Computed values

LiAgHgSiSe3Te (P1) was studied in hybrid DFT (HSE06), where its calculated energy gap equals 1.3 eV.